When Si: silicon with 2 Cu and 1 H added, in charge state −1, structure 34ed9f is calculated with PBEsol, the energy relative to the starting structure is -0.71 eV.